{"formula": "monoclinic HfO2(001) after amination, with bridge-bonded NH2 at 3.8 nm⁻² and bridge-bonded OH at 3.8 nm⁻²", "case": "O atom (in C7H5CoO2; bonded to C, and to Hf of the surface) of reacted CoCp(CO)2 (turned into C7H7CoNO2 (with NH2 from the slab, on Hf)), θ = 0.95 nm⁻²", "xc": "r2SCAN ΔSCF on r2SCAN+rVV10 geometries", "remark": "its lab check passed, but had no case like this; the surface is metastable, as it has a lower form; other products may be lower", "O 1s BE (vs. E_vac of the adsorbate-free surface, one-point calibration to experiment) [eV]": 537.08, "O 1s core-level shift with respect to the substrate line [eV]": 2.37, "initial-state O 1s chemical shift referenced to the substrate signal [eV]": 1.80, "O 1s core-level shift from the substrate line (final-state part only) [eV]": 0.57}
{"formula": "silanol-terminated SiO2 (α-cristobalite, (101) face) with 4.9 single ≡Si–OH sites per nm²", "case": "O atom (in C5H15N2O3Sn; bonded to 2 O) of the adsorbed product of the step O-SnMe(NMe2)2* + O3 → O-Sn(NMe2)2(OOOMe)* (earlier: SnMe(NMe2)3 binds at O-H and loses NMe2 as HNMe2), θ = 0.61 nm⁻²", "xc": "HSE06 ΔSCF on r2SCAN+rVV10 geometries", "remark": "its lab check passed, but had no case like this; the product may have lower forms; less sure, as electrons probably drifted into a level that the hole pulls down", "O 1s BE (vs. E_vac of the adsorbate-free surface, one-point calibration to experiment) [eV]": 540.76, "O 1s core-level shift with respect to the substrate line [eV]": 2.81}